At the SevenNet-0 (machine-learned potential) level, Zr6CO2 (space group P-31m) shows a c44 of 6.26 GPa, a Poisson's ratio ν_H in the Hill approximation of 0.440, a longitudinal sound speed in the polycrystalline material of 5.079 km s⁻¹, a polycrystalline transverse sound velocity of 1.665 km s⁻¹ and an elastic Debye temperature θ_D of 221.2 K.
According to PBEsol, the (111) surface plane of IrRh3 (space group Pm-3m) (film thickness 10.9 Å) has an electronic density of states near the Fermi level (within about 0.2 eV) of 1.454 states/eV per atom.
At the HSE06 level, ScFe2SiC (space group Cmcm) shows a cell volume per atom of 11.7 Å³ per atom.
At the WC level, the (110) surface of AuAg4 (space group I4/m) (4.5 Å film) shows a WF of 4.25 eV.
At the EAM (force field) level, Ta4WMo (space group P4/mmm) shows an isotropic shear modulus μ (Hill approximation) of 83.91 GPa, a polycrystalline Young's modulus (Hill) of 222.7 GPa, a c11 of 295.3 GPa, a c12 of 172.5 GPa, a c13 of 171.2 GPa and a c33 of 311.3 GPa.
At the r2SCAN level, the neutral antimony self-interstitial in Ti6CSb2 (space group P-62m) (27-atom simulation cell, with respect to the elemental phases) shows a formation energy of 1.07 eV.
At the r2SCAN level, the (111) surface plane of Ca6Mg2O (space group Fm-3m) (film thickness 11.7 Å) shows an electronic density of states near the Fermi level (within about 0.2 eV) of 0.771 states/eV per atom.
According to r²SCAN+rVV10, indium on the palladium site in PtPdNi6 (space group P4/mmm) (1 out of 4) has an electronic density of states near the Fermi level (within about 0.4 eV) of 1.028 states/eV per atom, a degree of spin polarisation around E_F of -68.75 %, a total spin magnetic moment of the cell of 20.34 μ_B and a largest local spin magnetic moment μ_spin of 0.854 μ_B.
According to r²SCAN+rVV10, Cr substituting for Pt (next to 5 Se and 1 Te) in Pt2Se3Te (space group C2/m) (1 in 12) has an a-axis length of 12.44 Å, a cell length b of 3.808 Å, a lattice constant c of 12.47 Å, a mean dopant–neighbour distance over the 6 closest atoms of 2.572 Å and a ΔV/V (per-atom volumes) of 0.722 %.
According to r2SCAN, the (100) surface plane of MnCo4Ni8 (space group C2/m) (film thickness 11.7 Å) has a mean NN distance of 2.417 Å, a slab thickness between the outermost nuclei of 11.20 Å and a closest atom–atom distance of 2.359 Å.
At the HSE06 level, As substituting for O (next to 2 Sc and 1 Ta) in wolframite-type ScTaO4 (space group P2/c) (1 in 16) shows a theoretical widest band gap in the vicinity of the Fermi level of 1.720 eV, a theoretical energy gap between occupied and unoccupied states of 1.720 eV, a total spin magnetic moment of the cell of 1 μ_B and a largest local spin magnetic moment μ_spin of 0.417 μ_B.
According to r2SCAN, In3GaAs3Sb (space group R3m) has an a-axis length of 4.325 Å and a lattice constant c of 42.35 Å.
According to rigid-ion Morse (force field), the (100) surface of Zr2TiGeO8 (space group Cmmm) (9.9 Å film) has a specific surface energy of 2.16 J/m².
According to BEEF-vdW, the (110) surface plane of Ta2WMo3N4 (space group P4mm) (film thickness 8.5 Å) has an electronic density of states near the Fermi level (within about 0.2 eV) of 0.434 states/eV per atom.
According to TASK, the (11-20) surface plane of MgLaPt4Al2 (space group R-3m) (film thickness 10.7 Å) has a WF of 3.75 eV.
According to PBEsol, Np2NSb (space group R-3m) has a bulk elastic modulus of 93 GPa.